crystal & case & method & remark & total ionization cross section at an incident electron energy of 200 eV [Å²] & total ionization cross section at an incident electron energy of 500 eV [Å²] & total ionization cross section at an incident electron energy of 1000 eV [Å²] \\
\hline
gaseous CF3C≡CH & name: 3,3,3-trifluoropropyne & binary-encounter-Bethe (BEB) theory on G0W0 levels//ωB97X-D3(BJ) & not checked against measurements & 7.64 & 4.91 & 3.09 \\